crystal  symmetry  case  theory  remark  result  lab value
GeSi7C8  P3m1  -  DFT (PBE)  -  D_calc 3.518 g/cm³; avg. NN distance rNN 1.905 Å; a 3.121 Å; cell parameter along the c axis 20.44 Å; avg. NN distance at the Ge site (4 neighbors) 1.960 Å  -
Mg2SSe  Cm  -  DFT (r2SCAN)  -  D_calc 2.725 g/cm³; avg. NN distance rNN 2.489 Å; a 15.04 Å; b-axis lattice constant 4.117 Å; cell parameter along the c axis 9.742 Å; conventional unit cell angle β 104.7 degrees  -
rubidium iron telluride RbFeTe2  C2/c  -  DFT (PBE)  -  D_calc 4.538 g/cm³; avg. NN distance rNN 2.847 Å; a 8.046 Å; b-axis lattice constant 13.01 Å; cell parameter along the c axis 5.982 Å; conventional unit cell angle β 112.0 degrees  -
Cu-Ni-Al compound CuNiAl3  P3m1  -  DFT (PBE)  -  D_calc 4.690 g/cm³; avg. NN distance rNN 2.446 Å; a 4.104 Å; cell parameter along the c axis 4.932 Å; avg. NN distance at the Cu site (11 neighbors) 2.603 Å  -
scandium indium yttrium nitride Sc3InYN5  I4mm  -  DFT (PBEsol)  -  D_calc 5.574 g/cm³; avg. NN distance rNN 2.236 Å; a 3.259 Å; cell parameter along the c axis 22.93 Å; avg. NN distance at the Y site (6 neighbors) 2.323 Å  -
PbZn2SeTe2  Cm  -  DFT (r2SCAN)  -  D_calc 6.038 g/cm³; avg. NN distance rNN 2.637 Å; a 15.98 Å; b-axis lattice constant 4.354 Å; cell parameter along the c axis 10.71 Å; conventional unit cell angle β 97.23 degrees  -
lithium lanthanum tin silicide Li2La2SnSi2  Cmc2_1  -  DFT (PBEsol)  -  D_calc 5.020 g/cm³; avg. NN distance rNN 2.760 Å; a 4.515 Å; b-axis lattice constant 19.17 Å; cell parameter along the c axis 7.132 Å; avg. NN distance at the Sn site (3 neighbors) 2.631 Å  -
Cd2ZnO3  C2/m  -  DFT (r2SCAN)  -  D_calc 6.995 g/cm³; avg. NN distance rNN 2.103 Å; a 6.897 Å; b-axis lattice constant 5.845 Å; cell parameter along the c axis 8.050 Å; conventional unit cell angle β 98.28 degrees  -
NaInH4  R-3m  -  DFT (PBE)  -  D_calc 3.382 g/cm³; avg. NN distance rNN 2.055 Å; a 3.871 Å; cell parameter along the c axis 16.10 Å; mean first-shell distance ⟨R⟩ for the H site 2.363 Å  -
Ta4GeC3  P-43m  -  DFT (PBE)  -  D_calc 10.55 g/cm³; avg. NN distance rNN 2.164 Å; a 5.079 Å; avg. NN distance at the Ta site (3 neighbors) 2.108 Å  -
hafnium palladium cobalt silicide Hf2PdCoSi4  Pm  at 3 GPa  DFT (PBEsol)  -  D_calc 8.877 g/cm³; avg. NN distance rNN 2.446 Å; avg. NN distance at the Hf site (7 neighbors) 2.722 Å  -
indium aluminum nitride In6AlN7  C2/m  -  DFT (PBE)  -  D_calc 7.763 g/cm³; avg. NN distance rNN 2.230 Å; a 10.34 Å; b-axis lattice constant 4.642 Å; cell parameter along the c axis 7.325 Å; conventional unit cell angle β 98.16 degrees  -
Hf2CrN3  C2/m  C2/m order  DFT (PBEsol)  -  D_calc 12.02 g/cm³; avg. NN distance rNN 2.154 Å; a 5.399 Å; b-axis lattice constant 9.353 Å; cell parameter along the c axis 5.253 Å; conventional unit cell angle β 110.0 degrees  -
GeSiO4  Ima2  -  DFT (PBE)  -  D_calc 2.175 g/cm³; avg. NN distance rNN 1.660 Å; a 5.429 Å; b-axis lattice constant 9.212 Å; cell parameter along the c axis 10.06 Å; avg. NN distance at the Ge site (4 neighbors) 1.743 Å  -
BaCoPtAs2  I-4m2  -  DFT (PBEsol)  not the ground state  D_calc 8.747 g/cm³; avg. NN distance rNN 2.619 Å; a 4.050 Å; cell parameter along the c axis 12.53 Å; avg. NN distance at the Pt site (4 neighbors) 2.430 Å  -
Mg3Zn2S3Se2  Cm  -  DFT (r2SCAN)  -  D_calc 3.357 g/cm³; avg. NN distance rNN 2.398 Å; a 13.27 Å; b-axis lattice constant 3.997 Å; cell parameter along the c axis 9.803 Å; conventional unit cell angle β 119.5 degrees  -
aluminum gallium nitride AlGa2N3  P3m1  -  DFT (PBE)  -  D_calc 5.066 g/cm³; avg. NN distance rNN 1.934 Å; a 3.187 Å; cell parameter along the c axis 15.53 Å; avg. NN distance at the Al site (4 neighbors) 1.922 Å  -
wolframite-type scandium orthotantalate  -  -  DFT (PBE)  -  D_calc 6.703 g/cm³; avg. NN distance rNN 1.969 Å; a 4.840 Å; b-axis lattice constant 5.757 Å; cell parameter along the c axis 5.157 Å; conventional unit cell angle β 91.38 degrees  -
zinc gold scandium oxide ZnAuScO4  R3m  -  DFT (PBEsol)  -  D_calc 7.011 g/cm³; avg. NN distance rNN 2.047 Å; a 3.450 Å; cell parameter along the c axis 25.59 Å; avg. NN distance at the Sc site (5 neighbors) 2.047 Å  -
cadmium scandium oxide CdSc2O4  I-4  -  DFT (r2SCAN)  -  D_calc 3.704 g/cm³; avg. NN distance rNN 2.018 Å; a 5.000 Å; cell parameter along the c axis 9.552 Å; avg. NN distance at the O site (3 neighbors) 2.063 Å  -
Rb3TiF7  P4/mbm  -  DFT (PBE)  -  D_calc 3.489 g/cm³; avg. NN distance rNN 2.265 Å; a 8.300 Å; cell parameter along the c axis 6.041 Å; mean first-shell distance ⟨R⟩ for the Rb site 3.032 Å  a = 8.202, c = 5.979 Å (K3SiF7 type); Rb3TiF7 (phase not stated): density = 3.63 g/cm³
magnesium cadmium oxide MgCd2O3  P3m1  -  DFT (PBEsol)  -  D_calc 5.617 g/cm³; avg. NN distance rNN 2.078 Å; a 3.431 Å; cell parameter along the c axis 8.617 Å; avg. NN distance at the Cd site (4 neighbors) 2.169 Å  -
tantalum tin sulfide TaSn2S6  P-3m1  -  PBE+D3(BJ)  -  D_calc 5.340 g/cm³; avg. NN distance rNN 2.537 Å; a 3.554 Å; cell parameter along the c axis 17.36 Å; avg. NN distance at the Ta site (6 neighbors) 2.510 Å  -
scandium monobismuthide  Fm-3m  -  DFT-LDA  -  D_calc 8.293 g/cm³; avg. NN distance rNN 2.940 Å; a 5.881 Å; avg. NN distance at the Bi site (6 neighbors) 2.940 Å  a = 5.95 Å (NaCl type)